Simulation summary

rev-vdW-DF2 gives the dissociation of SiHOCH(CH2N(CH3)2)(CH3)* into SiOCH(CH2N(CH3)2)(CH3)* and H* on Si-terminated NiSi2(111) (remark: not checked against measurements) a reaction energy E_rxn, non-interacting separate adsorbates of -0.09 eV.
r2SCAN+rVV10 gives the reaction [C8H17O3P]H* + MoCl5 → [C8H17O3P]MoCl4* + HCl at a full inhibitor layer of octylphosphonic acid (bound by OctPO3H2 + NH2* → PC8H18O3* + NH3; 4.3 per nm²), less one molecule per cell, on amorphous Si3N4 film surface with NH2 and NH site densities of 4.3 and 4.3 nm⁻², respectively (lateral cell area: 1.16 nm²) (remark: not checked against measurements; a chelated product may be lower; its edge-sharing tetrahedra may be unusually reactive; one patch of a glass that a learned potential made; the reference layer relaxed to a lower form; the separated products may be too high; the slab has a lower form) an overall energy change of reaction from isolated reactants to isolated products of 0.67 eV.
optB88-vdW//r2SCAN+rVV10 gives the reaction MoCp2H2 → MoH(C5H5)2* + H* (MoCp2H2 = bis(cyclopentadienyl)dihydridomolybdenum) at a full inhibitor layer of acetic acid (bound by AcOH → C2H3O* + O* + ½ H2; 3.9 per nm²), less one molecule per cell, on bare Mo(110) (1.54 nm² cell) (remark: not checked against measurements; the inhibitors move aside, over an unknown barrier) a reaction energy from the separated reactants to the adsorbed products of -0.91 eV.
RPBE//rev-vdW-DF2 gives the formation of SiH2F* and an adsorbed fluorine atom from SiH2F2* on silicon-terminated C49-type TiSi2(021) (Miller indices for a < c < b) (remark: not checked against measurements) a reaction energy E_rxn, non-interacting separate adsorbates of -0.47 eV.
r2SCAN+rVV10//rev-vdW-DF2 gives the reaction Al(N(CH3)2)2Cl* → Al(N(CH3)2)2* + Cl* on Al/Co-terminated CoAl(110) (remark: this method puts whole depositions too far uphill; the slab's lower magnetic state isn't used) a reaction energy E_rxn, non-interacting separate adsorbates of -0.08 eV.
rev-vdW-DF2//r2SCAN+rVV10 predicts that the reaction GeH3* → GeH2* + H* (decomposition of an adsorbed fragment; the group's H moves to a surface Si atom that is three or more bonds from its site, and its Ge atom bonds to a surface Si atom that is two bonds from its site) at the two atoms of one dimer (Si-GeH3 and Si-H) on otherwise clean Si(001)-(2×1) with one subsurface C atom directly below the reaction site (2.36 nm² slab cell) (remark: not checked against measurements; other bonds change too) has an energy change of the reaction of -1.44 eV.
rev-vdW-DF2//r2SCAN+rVV10 gives the reaction O-H* + O-Mg(C5H5)* → (O)2Mg* + CpH (later ligand exchange; following O-H* + MgCp2 → O-Mg(C5H5)* + CpH; the grafted Mg is bonded to one O and two OH of the surface) on hydroxylated α-Al2O3(0001) with 15.3 bridging OH/nm² (1.37 nm² slab cell) (remark: not checked against measurements) a ΔE to the non-interacting products (reaction energy) of 1.45 eV, a reaction energy ΔE before by-product desorption, products adsorbed of 0.66 eV and a desorption energy E_des (gaseous product) of 0.80 eV.
r2SCAN+rVV10//rev-vdW-DF2 predicts that AlH(hfac)* dissociation to AlH* + hfac* on the (111) face of rhodium (hfac: hexafluoroacetylacetonate) (remark: this method puts whole depositions too far uphill; the slab's lower magnetic state isn't used) has a reaction energy E_rxn, non-interacting separate adsorbates of 1.50 eV.
HSE06-D3(BJ)//r2SCAN+rVV10 predicts that the reaction [CHO2]* + Hf(NMe2)4 → NMe2* + [CHO2]Hf(NMe2)3 (Hf(NMe2)4 = tetrakis(dimethylamido)hafnium) at a full inhibitor layer of HCOOH (bound by HCOOH + OH* → CHO2* + H2O; 4.1 per nm²) on amorphous SiO2 with 4.1 OH per nm² (1.45 nm² cell) (remark: not checked against measurements; one patch of a glass that a learned potential made; the slab has a lower form) has a reaction energy from the separated reactants to the adsorbed products of -1.70 eV and an overall energy change of reaction from isolated reactants to isolated products of -1.07 eV.
RPBE//rev-vdW-DF2 predicts that the surface reaction WOF4(ads) + SiCl3(ads) → WOF3(ads) + SiCl3F(ads) on Si-terminated tetragonal WSi2(112) (remark: this method puts whole depositions too far uphill) has a reaction energy E_rxn, non-interacting separate adsorbates of -0.62 eV.
HSE06-D3(BJ)//r2SCAN+rVV10 predicts that the reaction [C6H6N]* + HfCl4 → Cl* + [C6H6N]HfCl3 at a full inhibitor layer of aniline (bound by aniline + OH* → C6H6N* + H2O; 2.7 per nm²), less one molecule per cell, on amorphous TiO2 with 4.1 OH per 100 Å² of surface (lateral cell area: 1.46 nm²) (remark: not checked against measurements; one patch of a glass that a learned potential made) has an overall energy change of reaction from isolated reactants to isolated products of 0.48 eV.
rev-vdW-DF2 gives CH3CH2CH2C* → CH3CH2CHC* + H* on Ni(111) (remark: not checked against measurements) a reaction energy E_rxn, non-interacting separate adsorbates of 0.06 eV.